DFT results

Q: What does TM give for the neutral V$_{\mathrm{Ir}}$ defect (site 2 of 3) in K$_{3}$Ir$_{2}$O$_{6}$ [R$\bar{3}$, rhombohedral] (supercell size: 44 atoms, reference: pure elements) (remark: doubtful: it includes the strain energy of another functional's geometry)?
A: The ΔE$_{f}$ is 2.96 eV.

Q: What does DFT-LDA give for a neutral Ca interstitial in Ca2Zn7Al [P-4m2] (30-atom cell, from the pure elements) (remark: doubtful: it includes the strain energy of another functional's geometry)?
A: The ΔE$_{f}$ is 0.81 eV.